DFT results

triclinic C16H26B2N2O8 in P1, No. 1
functional: r²SCAN+rVV10
second-order elastic constant C11: 30.3 GPa
second-order elastic constant C12: 7.2 GPa
second-order elastic constant C13: 23.7 GPa
second-order elastic constant C22: 18.5 GPa
second-order elastic constant C23: 9.8 GPa
second-order elastic constant C33: 42.0 GPa

cubic Co1 In1 Ir1 Ti1 in F-43m, No. 216
functional: DFT-r2SCAN
theoretical bandgap energy: 0.0 eV

rhombohedral Cs2 F12 Np1 Zn3 in R-3m, No. 166
functional: r²SCAN shifted to the HSE06 gap
RI (long-wavelength limit): 1.48
electronic contribution to the dielectric constant: 2.18
refractive index at 589 nm: 1.48
optical birefringence (λ → ∞): 0.015
optical birefringence at 589 nm: 0.016
Abbe number: 83

orthorhombic Ce2 Ge3 Li2 in Cmcm, No. 63
functional: DFT-r2SCAN
lithium electric field gradient (V_zz): -0.07 ×10²¹ V/m²
lithium electric field gradient (EFG) asymmetry parameter: 0.63
Li NQCC (absolute value): 0.063 MHz
highest pure quadrupole resonance frequency of lithium: 0.034 MHz

orthorhombic Au1 Hf1 N1 Zr1 in Cmcm, No. 63
functional: DFT-r2SCAN
reflectance at a wavelength of 450 nm: 48 %
reflectance at a wavelength of 550 nm: 56 %
reflectance at a wavelength of 633 nm: 56 %
reflectance at a wavelength of 650 nm: 57 %

Cu2PdSe4 in Imma
functional: DFT-r2SCAN
Cu 3d PDOS per atom integrated over occupied states: 9.6
barycentre of the filled part of the Cu 3d band referenced to the Fermi energy: -2.92 eV
Pd 4d PDOS per atom integrated over occupied states: 8.7
barycentre of the filled part of the Pd 4d band referenced to the Fermi energy: -4.01 eV
Se 4p PDOS per atom integrated over occupied states: 4.5
barycentre of the filled part of the Se 4p band referenced to the Fermi energy: -3.40 eV

Ti4NbIr in C2/m
functional: DFT-r2SCAN
magnetic moment per atom: 0.0 μB/atom

monoclinic Hf1 Rb2 S6 Y2 in C2/m, No. 12
functional: r²SCAN+rVV10
m*_DOS (electrons): 0.93 m0
N_c at 300 K: 2.3e+19 cm^-3
energy difference between the first and second conduction bands: 0.35 eV
hole eff. mass: 0.87 m0
valence-band density-of-states effective mass: 1.9 m0
VB effective density of states at 300 K: 6.5e+19 cm^-3

hexagonal Fe2 H3 O9 P3 in P63/m, No. 176
functional: r²SCAN+U
bulk-to-shear modulus ratio: 1.39
longitudinal elastic wave velocity (v_l): 4.29 km/s
transverse sound velocity: 2.60 km/s
average elastic wave velocity v_m: 2.87 km/s
T_D: 371 K
minimum phonon thermal conductivity: 0.99 W m⁻¹ K⁻¹

TlYCl4 in C2/c
functional: r²SCAN+rVV10
energy above the hull (EAH): 50 meV/atom
crystal binding energy relative to isolated atoms: 4.19 eV per atom
volumetric mass density: 3.97 g cm⁻³
formation energy with SOC: -2.165 eV per atom

tetragonal F8 Li2 Nb1 Sr1 in I-4, No. 82
functional: DFT-HSE06
theoretical E_g^dir: 3.29 eV

hexagonal As1 Ga1 N2 Zr4 in P-6m2, No. 187
functional: DFT-r2SCAN
ΔE_f: -1.4 eV per atom